Ni2La2Ca(100) surface (space group Cmmm), d_slab = 8.3 Å / r2SCAN+rVV10 / density of states within about 0.2 eV of the Fermi level 0.967 states/eV per atom
Zn5Pd4Sr2 (space group Fmmm) / SCAN+rVV10 / density of states within about 0.4 eV of the Fermi level 0.333 states/eV per atom
K2ScTlBr6 (space group R3), neutral Br vacancy (site 2 of 2), 30-atom cell / r²SCAN / mean outward shift of the defect site's first shell of neighbours -0.132 Å / largest shift of a host atom 1.826 Å
Sn2Cd2PSb3 (space group C2) / MS-PBEl / volume 32.6 Å³ per atom
Zr3Hf2S7Se3, vanadium-for-hafnium substitution (next to 2 S and 4 Se) in a sheet, 1/4 substitution / TASK / electron affinity 5.93 eV
Co2NiAl3 (space group P4/mmm), neutral N interstitial, 24-atom cell, from the pure elements / vdW-DF-cx (remark: doubtful: it includes the strain energy of another functional's geometry) / defect formation energy 1.38 eV
Sc4PBi3 (space group Cmmm) / v2-sregTM / computed band gap 0.00 eV
AlFe14Si (space group P4/mmm), Ni_Fe defect (site 3 of 5), 1/28 substitution / r²SCAN / density of states within about 0.4 eV of the Fermi level 0.609 states/eV per atom / spin polarisation near the Fermi level -44.40 % / net spin moment of the cell 69.97 μB / largest spin moment on one atom 2.816 μB
W6NbTa (space group Pmmm) / r²SCAN / lattice constant a 3.197 Å / lattice constant b 4.518 Å / lattice constant c 9.043 Å / density 17.50 g/cm³ / mean distance to the nearest neighbour 2.751 Å / mean distance from Ta to its 8 nearest neighbours 2.779 Å
GaCo4 (space group I4/m) / PBEsol / energy of formation -0.09 eV per atom
Zn3HgCd2Se6 (space group P3m1), neutral Zn_i defect, 36 atoms/cell / HSE06 / computed widest gap near the Fermi level 0.473 eV / computed gap between filled and empty levels 0.473 eV
AgC4NH3I (space group P-1), Ga_C defect (site 3 of 4), 1/16 substitution / LDA (remark: doubtful: it includes the strain energy of another functional's geometry) / substitution energy 2.40 eV
NaO3(010) surface (space group Imm2), d_slab = 10.8 Å / vdW-DF / work function 5.35 eV
ReMoS2Te2 (space group Imm2), neutral Te_S defect (next to 2 Mo and 1 Re), 24-atom cell, chemical potentials of the pure elements / PBEsol / defect formation energy 1.24 eV
CaSr5As4P2 (space group Amm2) / HSE06 / density 3.974 g/cm³ / mean distance to the nearest neighbour 2.767 Å / lattice constant a 6.114 Å / lattice constant b 14.14 Å / lattice constant c 8.118 Å / mean distance from Ca to its 6 nearest neighbours 3.066 Å
TaRh (space group Pmma), (100) surface, 13.6 Å film / PBEsol / density of states within about 0.2 eV of the Fermi level 0.657 states/eV per atom